{"compound": "baddeleyite (zirconia)", "system": "Zr-site Si complexed with Zr-site Ge, charge +1, spin 1/2, about C1 symmetry, nucleus: Zr with 7 O at 2.04 to 2.29 Å, 2.19 Å from the atom with the most spin", "method": "PBEsol on HSE06 geometries", "remark": "the isotropic part is numerically unsure by about 3 MHz; the isotropic part lacks core polarization", "⁹¹Zr isotropic hyperfine coupling constant [MHz]": 5.19}
{"compound": "HZO", "space_group": "Pc, no. 7", "system": "Hf-site Mg complexed with Hf-site La, polar orthorhombic phase, Hf and Zr in alternate (001) planes, charge 0, spin 1/2, about C1 symmetry, nucleus: Zr with 7 O at 2.05 to 2.27 Å, 2.09 Å from the atom with the most spin", "method": "PBEsol on HSE06 geometries", "remark": "a lower, rearranged state exists; the isotropic part is numerically unsure by about 3 MHz; the isotropic part lacks core polarization", "⁹¹Zr isotropic hyperfine coupling constant [MHz]": 11.0}